Calculated properties

When the reaction Ru(chd)(CO)3(g) + 3 N2O(g) → Ru(s) + C6H6(g) + 3 CO2(g) + H2(g) + 3 N2(g) (chd: 1,3-cyclohexadiene) is calculated with CCSD(T) with measured sublimation enthalpies, the change in enthalpy on reaction, ΔH, at 298 K is -9.76 eV.

When the reaction 5/3 AlH3(N(CH3)3)(g) + MoCl5(g) → Mo(s) + 5/3 AlCl3(g) + 5/3 N(CH3)3(g) + 5/2 H2(g) is calculated with ωB97M(2) with measured sublimation enthalpies (remark: the same calculation in ωB97M-V missed its lab check), the change in enthalpy on reaction, ΔH, at 298 K is -5.56 eV.